transition-state theory on r²SCAN+rVV10 (no better than guessing on published processes) predicts that the initial uptake of bis(ethylcyclopentadienyl)ruthenium after the inhibitor bis(dimethylamino)dimethylsilane (100 Pa; a full layer wherever it stays) on bare Ru(0001) versus amorphous Ta2O5 with 4.7 OH per nm² (precursor at 10 Pa) (remark: this method missed its lab check on sticking probabilities; first steps on ideal surfaces, not a film's selectivity; one patch of a glass that a learned potential made; the slab has a lower form; this approach missed its lab check on selectivity; uptake on Ru(0001) is rough) has a log10[uptake rate on Ru(0001) / uptake rate on Ta2O5] at 150 °C of 64.0.